First-principles data

Within r2SCAN, As2TeSe2 (C2/m) is found to have a crystallographic density D_x of 5.24 g/cm3, an E_hull (compound itself excluded from the hull) of 12 meV per atom and an E_coh of 2.69 eV atom⁻¹.
In24PaV7O56 (Fmm2) was studied in r2SCAN, where its crystallographic density D_x equals 6.56 g/cm3, its E_hull (compound itself excluded from the hull) equals 98 meV per atom and its E_coh equals 4.94 eV atom⁻¹.
Zr2CuSb3 (P-4m2) was studied in r2SCAN+rVV10, where its crystallographic density D_x equals 7.72 g/cm3, its E_hull (compound itself excluded from the hull) equals 69 meV per atom, its E_coh equals 4.63 eV atom⁻¹ and its N(E_F) equals 0.46 per eV per atom.
Within r2SCAN, RaZrO3 (Pm-3m) is found to have a crystallographic density D_x of 7.93 g/cm3, an E_hull (compound itself excluded from the hull) of -53 meV per atom and an E_coh of 6.65 eV atom⁻¹.